{"compound": "calcium scandium oxide", "space_group": "#62", "system": "v_{O}", "method": "r²SCAN, against HSE06's band edges", "oxygen vacancy donor level below the conduction band minimum [eV]": 1.06, "distance of the deepest charge transition level from the closer band edge [eV]": 2.07}
{"compound": "As1 B1 C1 Ti1 Zr1", "space_group": "#164", "method": "r²SCAN", "magnetization M [Bohr magnetons per atom]": 0.00}